Crystal & Symmetry & Theory & Bulk modulus K [GPa] \\
\hline
SnGeSi$_{22}$ & P1 & PET-OMAD-S (machine-learned potential) & 84 \\